Simulation summary

compound; symmetry; case; method; result
rhombohedral Na3CuC4; No. 160; -; a learned potential, harmonic, on a structure that the potential relaxed and DFT didn't; "lowest zone-center optical phonon frequency (MLIP, imaginary shown as negative) 65 cm-1; ML-potential frequency of the top Gamma-point phonon excluding the LO shift 1944 cm-1; lowest cell-doubling zone-boundary phonon frequency (MLIP, imaginary modes shown as negative) 27 cm-1; largest imaginary phonon frequency from a machine-learning potential (given as negative, 0 if none) 0 cm-1; phonon ω_max (MLIP) 1945 cm-1; average phonon frequency from a machine-learning interatomic potential 360 cm-1"
monoclinic LiAgO2; No. 12; element: Ag; PET-MAD, harmonic (on a structure that the potential relaxed and DFT didn't); "lowest zone-center optical phonon frequency (MLIP, imaginary shown as negative) 112 cm-1; ML-potential frequency of the top Gamma-point phonon excluding the LO shift 574 cm-1; lowest cell-doubling zone-boundary phonon frequency (MLIP, imaginary modes shown as negative) 62 cm-1; phonon ω_max (MLIP) 651 cm-1"
La3SbSe3; C2; -; a learned potential, harmonic, on a structure that the potential relaxed and DFT didn't; "lowest zone-center optical phonon frequency (MLIP, imaginary shown as negative) 75 cm-1; ML-potential frequency of the top Gamma-point phonon excluding the LO shift 171 cm-1; lowest cell-doubling zone-boundary phonon frequency (MLIP, imaginary modes shown as negative) 49 cm-1; largest imaginary phonon frequency from a machine-learning potential (given as negative, 0 if none) 0 cm-1; phonon ω_max (MLIP) 194 cm-1; average phonon frequency from a machine-learning interatomic potential 121 cm-1"
V7O15; P1; -; a learned potential, harmonic, on a structure that the potential relaxed and DFT didn't; "lowest zone-center optical phonon frequency (MLIP, imaginary shown as negative) 53 cm-1; ML-potential frequency of the top Gamma-point phonon excluding the LO shift 1054 cm-1; lowest cell-doubling zone-boundary phonon frequency (MLIP, imaginary modes shown as negative) 42 cm-1; largest imaginary phonon frequency from a machine-learning potential (given as negative, 0 if none) 0 cm-1; phonon ω_max (MLIP) 1061 cm-1; average phonon frequency from a machine-learning interatomic potential 408 cm-1"
hexagonal Y3CuGeSe7; No. 173; -; a learned potential, harmonic, on a structure that the potential relaxed and DFT didn't; "lowest zone-center optical phonon frequency (MLIP, imaginary shown as negative) 49 cm-1; ML-potential frequency of the top Gamma-point phonon excluding the LO shift 320 cm-1; lowest cell-doubling zone-boundary phonon frequency (MLIP, imaginary modes shown as negative) 41 cm-1; largest imaginary phonon frequency from a machine-learning potential (given as negative, 0 if none) 0 cm-1; phonon ω_max (MLIP) 327 cm-1; average phonon frequency from a machine-learning interatomic potential 152 cm-1"
monoclinic Li2Al2SeSCl4; No. 5; -; a learned potential, harmonic, on a structure that the potential relaxed and DFT didn't; "lowest zone-center optical phonon frequency (MLIP, imaginary shown as negative) 74 cm-1; ML-potential frequency of the top Gamma-point phonon excluding the LO shift 497 cm-1; lowest cell-doubling zone-boundary phonon frequency (MLIP, imaginary modes shown as negative) 34 cm-1; largest imaginary phonon frequency from a machine-learning potential (given as negative, 0 if none) 0 cm-1; phonon ω_max (MLIP) 521 cm-1; average phonon frequency from a machine-learning interatomic potential 238 cm-1"
Ba3CaMn3O9; P-6m2; -; PET-OMat, harmonic, on a structure that the potential relaxed and DFT didn't; "lowest zone-center optical phonon frequency (MLIP, imaginary shown as negative) 70 cm-1; ML-potential frequency of the top Gamma-point phonon excluding the LO shift 646 cm-1; lowest cell-doubling zone-boundary phonon frequency (MLIP, imaginary modes shown as negative) 19 cm-1; largest imaginary phonon frequency from a machine-learning potential (given as negative, 0 if none) 0 cm-1; phonon ω_max (MLIP) 646 cm-1; average phonon frequency from a machine-learning interatomic potential 287 cm-1"
hexagonal RbK2Cd3Sb3; No. 189; element: K; a learned potential, harmonic, on a structure that the potential relaxed and DFT didn't; "lowest zone-center optical phonon frequency (MLIP, imaginary shown as negative) 32 cm-1; ML-potential frequency of the top Gamma-point phonon excluding the LO shift 187 cm-1; lowest cell-doubling zone-boundary phonon frequency (MLIP, imaginary modes shown as negative) 22 cm-1; largest imaginary phonon frequency from a machine-learning potential (given as negative, 0 if none) 0 cm-1; phonon ω_max (MLIP) 196 cm-1; average phonon frequency from a machine-learning interatomic potential 94 cm-1"
rhombohedral Mn5O8; No. 166; -; PET-OMat, harmonic, on a structure that the potential relaxed and DFT didn't; "lowest zone-center optical phonon frequency (MLIP, imaginary shown as negative) 169 cm-1; ML-potential frequency of the top Gamma-point phonon excluding the LO shift 603 cm-1; lowest cell-doubling zone-boundary phonon frequency (MLIP, imaginary modes shown as negative) 68 cm-1; largest imaginary phonon frequency from a machine-learning potential (given as negative, 0 if none) 0 cm-1; phonon ω_max (MLIP) 637 cm-1; average phonon frequency from a machine-learning interatomic potential 368 cm-1"
Ag2BaC4N4; I4/mmm; -; a learned potential, harmonic, on a structure that the potential relaxed and DFT didn't; "lowest zone-center optical phonon frequency (MLIP, imaginary shown as negative) 44 cm-1; ML-potential frequency of the top Gamma-point phonon excluding the LO shift 2203 cm-1; lowest cell-doubling zone-boundary phonon frequency (MLIP, imaginary modes shown as negative) -36 cm-1; largest imaginary phonon frequency from a machine-learning potential (given as negative, 0 if none) -36 cm-1; phonon ω_max (MLIP) 2204 cm-1"
trigonal LiTaN2; No. 164; -; PET-OMat, harmonic (on a structure that the potential relaxed and DFT didn't); "lowest zone-center optical phonon frequency (MLIP, imaginary shown as negative) -221 cm-1; ML-potential frequency of the top Gamma-point phonon excluding the LO shift 837 cm-1; lowest cell-doubling zone-boundary phonon frequency (MLIP, imaginary modes shown as negative) -219 cm-1; largest imaginary phonon frequency from a machine-learning potential (given as negative, 0 if none) -221 cm-1; phonon ω_max (MLIP) 838 cm-1"
cubic tricalcium dinitride (Ca3N2); No. 216; -; PET-MAD, harmonic (on a structure that the potential relaxed and DFT didn't); "lowest zone-center optical phonon frequency (MLIP, imaginary shown as negative) 96 cm-1; ML-potential frequency of the top Gamma-point phonon excluding the LO shift 559 cm-1; lowest cell-doubling zone-boundary phonon frequency (MLIP, imaginary modes shown as negative) 58 cm-1; largest imaginary phonon frequency from a machine-learning potential (given as negative, 0 if none) 0 cm-1; phonon ω_max (MLIP) 586 cm-1; average phonon frequency from a machine-learning interatomic potential 261 cm-1"
CsSbS2; C2/c; -; a learned potential, harmonic, on a structure that the potential relaxed and DFT didn't; "lowest zone-center optical phonon frequency (MLIP, imaginary shown as negative) 24 cm-1; ML-potential frequency of the top Gamma-point phonon excluding the LO shift 351 cm-1; lowest cell-doubling zone-boundary phonon frequency (MLIP, imaginary modes shown as negative) 6 cm-1; largest imaginary phonon frequency from a machine-learning potential (given as negative, 0 if none) 0 cm-1; phonon ω_max (MLIP) 361 cm-1; average phonon frequency from a machine-learning interatomic potential 148 cm-1"
tetragonal SrAg2(CN)4; No. 139; -; a learned potential, harmonic, on a structure that the potential relaxed and DFT didn't; "lowest zone-center optical phonon frequency (MLIP, imaginary shown as negative) 50 cm-1; ML-potential frequency of the top Gamma-point phonon excluding the LO shift 2209 cm-1; lowest cell-doubling zone-boundary phonon frequency (MLIP, imaginary modes shown as negative) -50 cm-1; largest imaginary phonon frequency from a machine-learning potential (given as negative, 0 if none) -50 cm-1; phonon ω_max (MLIP) 2209 cm-1"
cubic Rb2GeBr6; No. 225; -; a learned potential, harmonic, on a structure that the potential relaxed and DFT didn't; "lowest zone-center optical phonon frequency (MLIP, imaginary shown as negative) 25 cm-1; ML-potential frequency of the top Gamma-point phonon excluding the LO shift 238 cm-1; lowest cell-doubling zone-boundary phonon frequency (MLIP, imaginary modes shown as negative) 26 cm-1; largest imaginary phonon frequency from a machine-learning potential (given as negative, 0 if none) 0 cm-1; phonon ω_max (MLIP) 267 cm-1; average phonon frequency from a machine-learning interatomic potential 106 cm-1"